DFT results

DFT-PBEsol predicts that AlInNbHf (P4mm, no. 99) has an E_form of -0.22 eV per atom. MACE-MPA-0 (machine-learned potential) predicts that K2BeO2 (I4/mmm) has an E_form of -1.87 eV per atom. r²SCAN+rVV10 predicts that Pb3HgSTe3 (R3m, no. 160) has an E_form of -0.24 eV per atom. mBEEF predicts that Lu2Pd2PBiO2 (P4mm, no. 99) (remark: doubtful: it includes the strain energy of another functional's geometry) has an E_form of -1.85 eV per atom. PET-MAD-S 1.6 (machine-learned potential) predicts that Bi2SnCdK2 (P3m1, no. 156) has an E_form of -0.32 eV per atom. optB88-vdW predicts that AgK5O2Po (P4/mmm, no. 123) has an E_form of -1.15 eV per atom. DFT (LDA) gives CdAuAgGeTe4 (I-4, no. 82) an E_form of -0.09 eV per atom. DFT-r2SCAN predicts that AlRh4Mg3 (P4/mmm, no. 123) has an E_form of -0.68 eV per atom. DFT-PBEsol predicts that BiInSbTe (P-1, no. 2) has an E_form of -0.10 eV per atom. DFT-r2SCAN predicts that Al2Ga2P3Sb (Amm2, no. 38) has an E_form of -0.47 eV per atom. DFT-HSE06 predicts that Zn2ZrMg (Fm-3m, no. 225) has an E_form of -0.19 eV per atom. SevenNet-l3i5 (machine-learned potential) predicts that LuYSi2O7 (C2, no. 5) has an E_form of -3.25 eV per atom.